crystal, symmetry, case, method, remark, result
Al₂Pt₃Ni₃, "Fmmm, orthorhombic", -, WC, doubtful: it includes the strain energy of another functional's geometry, energy of mixing from Ni3Al and Pt3Al in the Pm-3m structure -37.69 meV/atom
SnIrCa, "P-62m, hexagonal", "(10-10)-oriented surface, 18.6 Å thin film", r²SCAN, -, mean distance to the nearest neighbour 2.774 Å; distance between the film's outermost nuclei 17.44 Å; shortest distance between two atoms 2.593 Å
Sc₂S₃ (discandium trisulfide), "C2/c, monoclinic", "(010)-oriented surface, 21.7 Å thin film", SevenNet-0 (machine-learned potential), -, surface energy 0.48 J/m2
Pt3NiSe8, R-3m, "Au substituting for Pt, 1 in 12", HSE, -, density of states within about 0.4 eV of the Fermi level 0.195 states/eV per atom
MgCd6ZnS8, P-42m, "neutral Mg-on-Cd antisite (site 1 of 3), 32-atom cell, from the pure elements", HSE, doubtful: it includes the strain energy of another functional's geometry, formation energy -1.59 eV
In₄CuNi, -, "(101) surface slab, parent-cubic {111} orientation, thickness of about 7 Å, with replacement of the outermost indium by gold", rev-vdW-DF2, -, work function 5.04 eV
Zn₂Er, "Imma, orthorhombic", "(110)-oriented surface, 3.7 Å thin film", GGA-PBEsol, -, net magnetic moment 0.77 μB/atom
ZnBa, "Pm-3m, cubic", "(110)-oriented surface, 11.3 Å thin film", vdW-DF3-opt1, doubtful: it includes the strain energy of another functional's geometry, surface energy 0.57 J/m2